DFT results

wurtzite CdS (P63mc), at 6 GPa; DFT (r2SCAN); hole effective mass (harmonic mean over directions): 0.388 m_e [experimental value: CdS (P63mc) at ambient pressure: hole mass = 0.8 m_e (density-of-states)]
antifluorite lithium selenide (Fm-3m), +1% biaxial strain in the (001) plane; DFT (PBEsol); hole effective mass (harmonic mean over directions): 0.562 m_e; Hill shear modulus: 26.30 GPa; E_VRH: 62.43 GPa; strain energy E_s: 0.802 meV per atom; mean in-plane stress σ_∥ (positive = tensile): 0.753 GPa
cubic aluminum phosphide; DFT (r2SCAN); hole effective mass (harmonic mean over directions): 0.359 m_e
wurtzite MgO (P63mc); DFT (r2SCAN); hole effective mass (harmonic mean over directions): 1.079 m_e
B1 lead selenide, +3.6% uniaxial strain along [001]; DFT (PBE); hole effective mass (harmonic mean over directions): 0.135 m_e; strain energy E_s: 11.47 meV per atom; uniaxial stress (tension positive): 3.227 GPa [experimental value: unstrained PbSe (Fm-3m): hole mass = 0.34 m_e (300 K)]
Zn2MgO3 (I-4m2), +1.5% uniaxial strain along [001]; PBE+D3(BJ); hole effective mass (harmonic mean over directions): 0.704 m_e
ScInN2 (P4/mmm), at 12 GPa; DFT (PBEsol) (remark: doubtful); hole effective mass (harmonic mean over directions): 0.497 m_e
NiHfGe (F-43m); DFT (r2SCAN); hole effective mass (harmonic mean over directions): 0.481 m_e; Hill shear modulus: 93.23 GPa; E_VRH: 234.0 GPa; C11: 277.6 GPa; C12: 99.97 GPa